CaO2 (space group Immm)
functional: DFT (PBEsol)
static dielectric constant: 9.7